Calculated properties

tetragonal ZrTaGa4Al6 intermetallic (No. 121)
functional: r2SCAN meta-GGA
remark: doubtful
energy of mixing from TaGa2Al3 and ZrGa2Al3 in the P-4m2 structure: 7.677 meV/atom